formula & symmetry & system & theory & remark & result \\
\hline
bare Ru(0001) & - & reaction Hf(NEtMe)4 → C12H31HfN4* + H* (by C-H scission; Hf(NEtMe)4 = tetrakis(ethylmethylamido)hafnium) at a full inhibitor layer of (dimethylamino)trimethylsilane (bound by SiMe3(NMe2) → SiC5H14N* + ½ H2; 1.9 per nm²), less one molecule per cell,, 1.57 nm² cell & r2SCAN+rVV10 & not checked against measurements; the inhibitors move aside, over an unknown barrier & adsorbed-product state energy with respect to the isolated reactants -3.27 eV \\
2×1-reconstructed clean Si(001) surface at +1.5% biaxial in-plane strain & - & reaction N (adatom) + Si (top layer) → N (top layer) + Si (adatom) (an adatom's exchange into the top layer), lateral cell area of 2.44 nm² & transition-state theory on HSE06-D3(BJ)//r2SCAN+rVV10 & not checked against measurements; its electronic state is in doubt & base-10 logarithm of the barrier-crossing rate constant in s⁻¹ at 400 °C 4.1; base-10 logarithm of the barrier-crossing rate constant in s⁻¹ at 600 °C 6.1; base-10 logarithm of the barrier-crossing rate constant in s⁻¹ at 800 °C 7.4; base-10 logarithm of the barrier-crossing rate constant in s⁻¹ at 1000 °C 8.3 \\
IrSi (iridium monosilicide) & Pnma, no. 62 & slip along [010] on the (001) plane, interplanar spacing at the slip plane 0.80 Å, lattice parameters b < a < c & r²SCAN & not checked against measurements & unstable SFE with out-of-plane relaxation only 2899 mJ/m²; normalized displacement at the GSFE curve maximum, with atoms relaxed only normal to the fault plane 0.5; peak restoring shear stress from the GSFE curve, normal-only relaxation 30.45 GPa \\
amorphous InGaZnO$_4$ cooled from the melt at 3 K/ps & - & Ga atom (bonded to 4 O; 3.96 Å from the defect) at an O vacancy (charge 0; the missing O was bonded to 1 In, 1 Ga and 2 Zn; nearest metals In at 1.5 Å, Ga at 1.8 Å, Zn at 2.2 Å, Zn at 2.7 Å and Ga at 3.5 Å) & r²SCAN & such values missed their lab check; a learned potential made the glass; includes a lasting rearrangement of the glass & C_Q (e²qQ/h) of ⁷¹Ga -13.3 MHz; quadrupole asymmetry parameter η 0.89 \\
TiSi2 & Fddd & free-standing 1.07 nm thick (001) film, with a the shortest axis and c the longest, 5 atomic layers, with 5.1 N atoms/nm² adsorbed in an ordered layer on the top face, 300 K, current along [100] & RPBE on rescaled r2SCAN geometries & not checked against measurements & ballistic conductance per unit width 5.80 G₀/nm; Sharvin conductance per unit area 0.418 ×10¹⁵ S/m²; ballistic conductance per unit area relative to bulk 0.632; ratio of electrical conductivity to that of the bulk for a common constant relaxation time 0.355 \\
Si(001)-(2×1) slab with the remaining surface sites passivated by hydrogen & - & band of the Si-H stretch of SiH bonded to three Si (2 modes per cell) at the reacting site after the step Cl* + H* → HCl(g) (with one atom from each of two neighbouring top atoms that aren't dimerised (SiH-Cl and SiH-H); each site atom also has an outer H), A$_{cell}$ = 2.4 nm² & r2SCAN+rVV10 & not checked against measurements; this method's intensities are noisy on Si and Ge, and weak ones by twofold or more; the product may have lower forms & IR band intensity per simulation cell (electric field along the surface normal) 36 km/mol \\
wurtzite AlN with Sc on 25% of the cation sites & - & (0001) film at -2% biaxial strain, one quasi-random Al36Sc12N48 cell, lowest unconstrained path found for polarization reversal in 48 formula units & r2SCAN+rVV10 & - & V$_{TS}$ per cation 22.38 Å³; lattice parameter ratio c/a of the transition-state structure 1.645; theoretical band-gap energy (at the transition state) 3.93 eV \\
the reaction MoCp(CO)(NO)* → MoCp(CO)* + NO* on Mo(111) & - & - & harmonic transition-state theory on r2SCAN+rVV10//rev-vdW-DF2 & the same calculation in rev-vdW-DF2 missed its lab check on barriers; the saddle has no imaginary mode on a rigid slab & lg(k$_{fwd}$/s⁻¹) at 200 °C 10.8; lg(k$_{fwd}$/s⁻¹) at 300 °C 11.0; lg(k$_{fwd}$/s⁻¹) at 400 °C 11.2; log10 k$_b$ (s⁻¹ per site, unit coverages) at 300 °C 9.7 \\
gas-phase reaction ZrI4 → ZrI3 + I & - & - & a collision-limit estimate on ωB97M(2)//PBE0-D3(BJ) & not checked against measurements & log10(k∞,max/s⁻¹) at 200 °C -19.0; log10(k∞,max/s⁻¹) at 300 °C -12.6; log10(k∞,max/s⁻¹) at 400 °C -8.1 \\
amorphous Ga-Zn oxide (Ga:Zn = 2:1) & - & Zn atom (neighbours O at 2.03, 2.06, 2.08, 2.11 and 2.26 Å; nearest metal Zn at 2.98 Å), defect-free, quenched sample 2 & HSE06 ΔSCF on r2SCAN geometries & not checked against measurements; a learned potential made the glass & Zn 2p BE shift vs. mean Zn BE of the defect-free film -0.15 eV \\
a 5-atom Pd cluster on bare AlN(10-10) & - & lowest heaped or upright form & r2SCAN+rVV10 & - & shortest Pd-Pd internuclear distance in the cluster 2.53 Å; minimum distance to surface N atoms 2.18 Å; cluster net charge from Bader analysis -0.77 e; net spin magnetization of the cluster by Hirshfeld partitioning 0.1 μB; binding energy of the cluster to the surface, relative to the free cluster in the same frozen geometry (positive if bound) 8.15 eV \\
polar dissociation of an isolated RuO$_2$(OH) molecule to RuO$_2$⁺ and OH⁻ by electron impact & - & - & B2GP-PLYP-D3(BJ)//ωB97X-D3(BJ) & not checked against measurements & 0 K thermochemical threshold energy 11.68 eV \\
Co(CH$_2$CHCH$_2$)(CO) on the Co/Si-terminated (110) surface of CoSi$_2$ & - & - & rev-vdW-DF2 & - & q$_{ads}$ (Bader) -0.83 e; work function shift on adsorption at 1 adsorbate per 1.21 nm² -0.32 eV; top harmonic vibrational frequency of the adsorbed species 3095 cm^-1 \\
amorphous In-Ga oxide (In:Ga = 1:2) & - & O atom (bonded to 3 In and 1 Ga; 3.90 Å from the defect) at interstitial H (charge +1; as a hydroxyl; nearest metals Ga at 2.3 Å, In at 2.5 Å, In at 2.5 Å, Ga at 2.7 Å and Ga at 2.9 Å) & LAK on r2SCAN geometries & such values missed their lab check; a learned potential made the glass & nuclear quadrupole coupling constant C_Q of ¹⁷O -3.01 MHz \\
2×1-reconstructed clean Ge(001) surface at +1.5% biaxial in-plane strain & - & reaction AsH3(g) → AsH2* + H* (dissociative adsorption) at the two atoms of one dimer (bare Ge and bare Ge), lateral cell area of 2.64 nm² & r2SCAN+rVV10 & - & zero-point correction to E$_a$ from the adsorbed state -0.10 eV; zero-point vibrational contribution to the energy of the activated complex, relative to the separated reactants -0.03 eV; ΔE$_{ZPE}$ of adsorption, prior to reaction 0.06 eV; ZPE correction to the reaction energy, separated reactants → product 0.05 eV \\
freestanding HfO$_2$ membrane with (001) faces and 6 cation layers, derived from the monoclinic P21/c polymorph & - & after adsorption of 1 HCl per 26 Å² on each of the two surfaces & r2SCAN+rVV10 & not checked against measurements & ⟨d(Cl–cation)⟩ for surface Cl bound to 1 cation 2.44 Å; ⟨q$_{Bader}$⟩ for surface Cl coordinated by 1 cation -0.68 e; average bond length of 2-fold coordinated surface O 1.97 Å; average net atomic charge (Bader) of surface oxygen with 2 cation neighbors -1.25 e; average bond length of 3-fold coordinated surface O 2.05 Å; average net atomic charge (Bader) of surface oxygen with 3 cation neighbors -1.28 e \\